Simulation summary

1. α-quartz SiO2 (P3221), P on Si's site next to a vacancy of Si, net spin 1 μB at charge 0 and 0 μB at charge -1, in a metastable form at charge -1: HISS (remark: such values missed their lab check) relaxation energy (charge 0, from the geometry of charge -1) 2.20 eV, relaxation energy (charge -1, from the geometry of charge 0) 2.36 eV
2. calcium and tin co-doped zinc blende AlN, 4.17 at.% Ca and 4.17 at.% Sn on the cation sublattice, zero stress, one Al44Ca2Sn2N48 special quasirandom structure (SQS): r2SCAN+rVV10 (remark: not checked against measurements) lattice constant a 4.423 Å
3. the aqueous cleavage of the Ge-Ge bond of Ge(OH)2F-GeH3 (a cluster model of germanium) by F⁻, 3 further explicit waters, etchant at 1 mol/L, associative path: r2SCAN-D4/SMD//B3LYP-D4 (remark: this method missed its lab check; B3LYP-D4 and ωB97M-V disagree, so the saddle may be misplaced; a lower path may exist; ωB97M-V's barriers for Ge and SiGe are far above those from measured etch rates) Gibbs energy barrier at 25 °C (largest rise from the reactants or any minimum reached first) 129.0 kJ/mol, log10 of the Eyring rate per bond in s⁻¹ (25 °C, 1 mol/L of etchant) -9.8
4. amorphous ternary oxide containing indium and zinc in a mole ratio of 1 to 1, O atom (bonded to 2 In and 2 Zn at 1.95 to 2.21 Å), defect-free, melt-quenched sample 7: r²SCAN (remark: such values missed their lab check; a learned potential made the glass) quadrupole coupling C_Q of ¹⁷O 3.05 MHz, field-gradient asymmetry η 0.87
5. zinc-blende GaAs (F-43m), N on As's site next to interstitial H, charge 0, spin 1/2, about C3v symmetry, nucleus: As with 4 Ga at 2.45 to 2.46 Å, 10.3 Å from the atom with the most spin, mean of 3 alike: r2SCAN on HSE06 geometries (remark: the isotropic part lacks core polarization; in a test radical the isotropic part was over 25% off the all-electron value) isotropic ⁷⁵As hyperfine coupling a 8.23 MHz, axial ⁷⁵As hyperfine coupling b (A∥ = a + 2b) 0.30 MHz
6. clean silicon (111) surface with a 2×2 array of adatoms, reaction GaCH3(g) → GaCH3* (adsorption of a growth species), cell cross-section 1.54 nm² parallel to the surface: RPBE//r2SCAN+rVV10 (remark: not checked against measurements; includes a rearrangement of the surface) adsorption energy (negative if bound) -1.58 eV
7. reaction ZrF4* + Al* → ZrF3* + AlF* on Al-terminated D023-ZrAl3(110): r2SCAN+rVV10//rev-vdW-DF2 (remark: the same calculation in rev-vdW-DF2 missed its lab check; the saddle is only one stage's, and another may be higher; DFT didn't follow the whole path) activation barrier from the separately adsorbed reactants 1.37 eV
8. amorphous ternary oxide containing indium and zinc in a mole ratio of 1 to 3, O atom (neighbours Zn at 1.90 Å (which has 4 O), Zn at 1.95 Å (4 O), Zn at 2.01 Å (4 O), In at 2.16 Å (5 O)), defect-free, melt-quenched sample 7: LAK ΔSCF on r2SCAN geometries (remark: not checked against measurements; a learned potential made the glass) core-level O 1s binding-energy shift (relative to its element's mean in the defect-free film) 0.23 eV
9. polar orthorhombic (Pca21) ZrO2 with Pr on 6.25% of the cation sites and compensating vacancies on 1.56% of the O sites, fully relaxed, one Zr30Pr2O63 SQS, uniform shift-across (SA) switching path through Pbcm, O passing through the cation planes: r2SCAN+rVV10 (remark: this method missed its lab check; real films switch at far lower fields) intrinsic coercive field from the path's steepest slope (forward) 14.4 MV/cm, intrinsic coercive field from the path's steepest slope (backward) 13.7 MV/cm
10. amorphous indium gallium zinc oxide with an atomic ratio of In:Ga:Zn = 5:1:6, O atom (neighbours Zn at 1.90 Å (which has 3 O), Zn at 1.91 Å (3 O), Zn at 1.98 Å (5 O), In at 2.23 Å (5 O); 3.08 Å from the defect) at an O vacancy (charge +2; the missing O was bonded to 4 Zn; nearest metals Zn at 2.5 Å, Zn at 2.6 Å, Zn at 2.6 Å, Zn at 2.9 Å and Zn at 3.0 Å), smeared by 1 eV, energy axis anchored to the peak position measured for ZnO: r2SCAN with half a core hole (remark: such values missed their lab check; a learned potential made the glass) onset of the O K-edge absorption (where the cross-section reaches 0.25 Mb) 531.48 eV, centroid of the O K-edge absorption (over 528 to 548 eV) 539.19 eV, peak energy of the O K-edge absorption (1st of 4 peaks) 532.8 eV, peak energy of the O K-edge absorption (2nd of 4 peaks) 537.1 eV, peak energy of the O K-edge absorption (3rd of 4 peaks) 540.1 eV, peak energy of the O K-edge absorption (4th of 4 peaks) 544.4 eV
11. surface reaction Hf(NH2)Br4_ads → Hf(NH)Br4_ads + H_ads on HfN(100), Hf/N termination: rev-vdW-DF2 (remark: this method missed its lab check) activation barrier from the adsorbed reactant 1.33 eV
12. GaN (gallium mononitride), In_Ga-Cd_Ga complex, charge +1, spin 1, about C1 symmetry, nucleus: Ga with 4 N at 1.94 Å, 3.9 Å from the atom with the most spin: HSE (remark: the isotropic part lacks core polarization) isotropic ⁶⁹Ga hyperfine coupling a -47.4 MHz, axial ⁶⁹Ga hyperfine coupling b (A∥ = a + 2b) 1.24 MHz
13. Ga migration along the N-terminated Cu(111)/TiN(111) coincidence interface, surface cell ratio 4:3, misorientation 30°, ε1 = -2.4% and ε2 = -2.4% in TiN: r²SCAN (remark: this method missed its lab check; an idealized interface) migration barrier of the pair of substitutional Ga and a vacancy on Cu sites (along [-101]) 0.72 eV, migration barrier of the pair of substitutional Ga and a vacancy on Cu sites (along [1-21]) 0.72 eV
14. a regular Si-Si bond near the interface of SiO2 on Si(001) (model 2), 1.9 Å into the Si from interface 1, total charge 0, reaction: Si-Si + HCl → Si-Cl + H-Si: HISS (remark: one path at one site in one model; not checked against measurements) forward barrier 1.04 eV, reverse barrier 1.70 eV, reaction energy (final less initial state) -0.65 eV
15. monoclinic zirconium(IV) oxide (#14), vanadium-for-Zr substitution, charge +2, spin 1/2, about C1 symmetry, nucleus: Zr with 7 O at 2.01 to 2.32 Å, 2.15 Å from the atom with the most spin: DD-PBE0 on HSE06 geometries (remark: hardly checked against measurements for such a metal; a lower, rearranged state exists; the isotropic part is numerically unsure by about 3 MHz; the isotropic part lacks core polarization) isotropic ⁹¹Zr hyperfine coupling a 10.9 MHz
16. amorphous ternary oxide containing indium and gallium in a mole ratio of 2 to 1, O atom (bonded to 1 In and 2 Ga; 2.99 Å from the defect) at an O vacancy (charge +2; the missing O was bonded to 2 In and 2 Ga; nearest metals In at 2.1 Å, Ga at 2.2 Å, In at 2.2 Å, Ga at 2.5 Å and Ga at 3.7 Å): r²SCAN (remark: such values missed their lab check; a learned potential made the glass) quadrupole coupling C_Q of ¹⁷O 3.99 MHz, field-gradient asymmetry η 0.88